First-principles data

r2SCAN gives SrSnSi in C2/m, monoclinic an elastic constant (C44) of 22.9 GPa, an elastic constant (C55) of 29.9 GPa, an elastic constant (C66) of 27.5 GPa, an elastic constant (C15) of -6.8 GPa, an elastic constant (C25) of -1.1 GPa and an elastic constant (C35) of -9.1 GPa. r2SCAN+rVV10 gives Ba3ScBi3 in P21/c, monoclinic an elastic constant (C44) of 15.0 GPa, an elastic constant (C55) of 14.3 GPa, an elastic constant (C66) of 14.7 GPa, an elastic constant (C15) of -3.8 GPa, an elastic constant (C25) of 0.6 GPa and an elastic constant (C35) of -1.2 GPa. r2SCAN gives K(HF)(H2PO4) in P21/c, monoclinic an elastic constant (C44) of 15.6 GPa, an elastic constant (C55) of 13.1 GPa, an elastic constant (C66) of 11.0 GPa, an elastic constant (C15) of 3.2 GPa, an elastic constant (C25) of 1.1 GPa and an elastic constant (C35) of -6.1 GPa. r2SCAN predicts that Zr3PdGa3 in C2/m, monoclinic has an elastic constant (C44) of 94.9 GPa, an elastic constant (C55) of 68.3 GPa, an elastic constant (C66) of 79.6 GPa, an elastic constant (C15) of 0.0 GPa, an elastic constant (C25) of 2.1 GPa and an elastic constant (C35) of 1.7 GPa. r2SCAN predicts that Hf(CN2)2 in Pbcn has an elastic constant (C44) of 13.6 GPa, an elastic constant (C55) of 33.5 GPa and an elastic constant (C66) of 52.7 GPa. r2SCAN predicts that Sr3Au2Sn4 in C2/m, monoclinic has an elastic constant (C11) of 79.8 GPa, an elastic constant (C12) of 38.4 GPa, an elastic constant (C13) of 26.0 GPa, an elastic constant (C22) of 109 GPa, an elastic constant (C23) of 34.2 GPa and an elastic constant (C33) of 80.5 GPa. r2SCAN predicts that FeZn4 in I4/m has an elastic constant (C11) of 163 GPa, an elastic constant (C12) of 78.7 GPa, an elastic constant (C13) of 84.9 GPa, an elastic constant (C33) of 160 GPa, an elastic constant (C44) of 65.2 GPa and an elastic constant (C66) of 31.4 GPa. r2SCAN gives Mg3Rh2PtIn3 in P-62m, hexagonal an elastic constant (C11) of 176 GPa, an elastic constant (C12) of 88.7 GPa, an elastic constant (C13) of 81.2 GPa, an elastic constant (C33) of 118 GPa and an elastic constant (C44) of 47.5 GPa. r2SCAN+rVV10 predicts that Ba5Bi2 in C2/c, monoclinic has an elastic constant (C46) of 1.4 GPa. r2SCAN predicts that BaNbRuAs2 in I-4m2, tetragonal has an elastic constant (C11) of 128 GPa, an elastic constant (C12) of 78.2 GPa, an elastic constant (C13) of 60.8 GPa, an elastic constant (C33) of 106 GPa, an elastic constant (C44) of 21.4 GPa and an elastic constant (C66) of 29.9 GPa. r2SCAN+rVV10 predicts that C12H8N4O14Pr2 in C2/c, monoclinic has an elastic constant (C44) of 21.4 GPa, an elastic constant (C55) of 9.1 GPa, an elastic constant (C66) of 8.1 GPa, an elastic constant (C15) of 9.4 GPa, an elastic constant (C25) of -0.1 GPa and an elastic constant (C35) of -1.1 GPa. r2SCAN predicts that TiNbSb in I4/mmm, tetragonal has an elastic constant (C11) of 120 GPa, an elastic constant (C12) of 102 GPa, an elastic constant (C13) of 84.7 GPa, an elastic constant (C33) of 259 GPa, an elastic constant (C44) of 41.6 GPa and an elastic constant (C66) of 103 GPa. r2SCAN predicts that SrAu3Ga3 in Pmmn has an elastic constant (C44) of 18.1 GPa, an elastic constant (C55) of 20.0 GPa and an elastic constant (C66) of 42.4 GPa. r2SCAN gives KAsClF3 in P-1, triclinic an elastic constant (C24) of 0.1 GPa, an elastic constant (C25) of -0.2 GPa, an elastic constant (C26) of -0.6 GPa, an elastic constant (C34) of -1.1 GPa, an elastic constant (C35) of -3.6 GPa and an elastic constant (C36) of -2.6 GPa. r2SCAN predicts that BaCuInP2 in C2/m, monoclinic (remark: elastically unstable) has an elastic constant (C44) of -1.5 GPa, an elastic constant (C55) of 24.2 GPa, an elastic constant (C66) of 26.7 GPa, an elastic constant (C15) of 4.7 GPa, an elastic constant (C25) of 1.3 GPa and an elastic constant (C35) of -5.6 GPa. r2SCAN gives NbPd4In in C2/m, monoclinic an elastic constant (C11) of 293 GPa, an elastic constant (C12) of 119 GPa, an elastic constant (C13) of 133 GPa, an elastic constant (C22) of 213 GPa, an elastic constant (C23) of 160 GPa and an elastic constant (C33) of 248 GPa. r2SCAN+rVV10 gives NiAl2Se4 in R-3m, rhombohedral an elastic constant (C11) of 109 GPa, an elastic constant (C12) of 34.5 GPa, an elastic constant (C13) of 12.5 GPa, an elastic constant (C33) of 49.9 GPa, an elastic constant (C44) of 11.2 GPa and an elastic constant (C14) of -1.7 GPa. r2SCAN predicts that Y6Mg5Au in Cmmm, orthorhombic has an elastic constant (C11) of 102 GPa, an elastic constant (C12) of 9.0 GPa, an elastic constant (C13) of 36.8 GPa, an elastic constant (C22) of 98.6 GPa, an elastic constant (C23) of 40.0 GPa and an elastic constant (C33) of 67.6 GPa. r2SCAN predicts that Fe3NiB2 in Fmm2, orthorhombic has an elastic constant (C11) of 394 GPa, an elastic constant (C12) of 175 GPa, an elastic constant (C13) of 153 GPa, an elastic constant (C22) of 462 GPa, an elastic constant (C23) of 129 GPa and an elastic constant (C33) of 466 GPa. r2SCAN predicts that NaSn2(PO4)3 in R-3 has an elastic constant (C15) of -1.2 GPa. r2SCAN gives HfCoIn in Cmcm, orthorhombic an elastic constant (C44) of 62.2 GPa, an elastic constant (C55) of 53.2 GPa and an elastic constant (C66) of 40.9 GPa. r2SCAN+rVV10 gives Ba3P2S8 (barium tetrathiophosphate) in P21/c, monoclinic an elastic constant (C44) of 19.8 GPa, an elastic constant (C55) of 16.0 GPa, an elastic constant (C66) of 15.5 GPa, an elastic constant (C15) of -2.4 GPa, an elastic constant (C25) of -1.2 GPa and an elastic constant (C35) of -1.1 GPa. r2SCAN+U gives KVHSe2O7 in P21/m, monoclinic an elastic constant (C44) of 32.8 GPa, an elastic constant (C55) of 13.1 GPa, an elastic constant (C66) of 31.2 GPa, an elastic constant (C15) of 5.9 GPa, an elastic constant (C25) of 2.0 GPa and an elastic constant (C35) of 13.1 GPa. r2SCAN predicts that RuPSe in P21/c, monoclinic has an elastic constant (C46) of -22.2 GPa.